| formula | symmetry | case | method | remark | Marcus capture barrier (hole capture at charge 0) [eV] |
|---|---|---|---|---|---|
| cubic AsB | F-43m | antimony-on-boron substitution, total magnetic moment 1 μB for q = +1 and 0 μB for q = 0 | HISS | such barriers missed their lab check, and real ones can be far lower | 2.00 |